Calculated properties

Calculations on a neutral Sc vacancy (8-fold site) in Sc4IrCu2Zn (R-3m) (32-atom cell, from the pure elements) with DFT-HSE06 (remark: doubtful: it includes the strain energy of another functional's geometry) yield a defect formation energy of 2.81 eV.